1. (100)-(2×1) Si₀.₅Ge₀.₅ with one H on each dimer atom, etch step (*Si)2(*SiH)GeF + HF(g) → (*Si)(*SiH)GeF2 + *SiH (HF breaking the Ge-Si back bond), starting geometry around one Ge atom: Ge-F bond of 1.76 Å, Ge-Si bonds of 2.40, 2.41 and 2.45 Å, in a cell of 1.22 nm²: r2SCAN+rVV10 (remark: one random arrangement of the alloy) zero-point correction to the activation barrier from the adsorbed state -0.15 eV, ΔZPE‡ (separated reactants → TS) -0.07 eV, ZPE correction to the adsorption energy before reaction 0.08 eV, ZPE(product) − ZPE(separated reactants) 0.01 eV
2. Si(100)-(2×1) surface with every surface dimer terminated by one H per atom, etch step (*Si)2(*SiH)GeF + HF(g) + H2O(g) → (*Si)(*SiH)GeF2 + *SiH + H2O(g) (HF breaking the Ge-Si back bond, with H2O as the proton's relay; Ge in place of the reacting Si atom), surface area of 1.18 nm² per cell: r2SCAN+rVV10 zero-point correction to the activation barrier from the adsorbed state -0.14 eV, ΔZPE‡ (separated reactants → TS) 0.03 eV, ΔZPE of co-adsorption of both reactants, pre-reaction 0.17 eV, ZPE correction to the reaction energy (separated reactants → separated products) 0.01 eV
3. dried amorphous SiO2, with strained, exposed Si and 1.4 free OH per nm², reaction O-H* + HfCl4 → O-HfCl3* + HCl (first ligand exchange), A = 1.45 nm² per surface cell: r2SCAN+rVV10 (remark: one patch of a glass that a learned potential made) zero-point energy correction to the activation energy from the adsorbed state -0.14 eV, difference in zero-point energy between the transition state and the separated reactants -0.12 eV, ZPE correction to the adsorption energy of the unreacted adsorbed state 0.02 eV, ZPE correction to the reaction energy, separated reactants → separated products -0.12 eV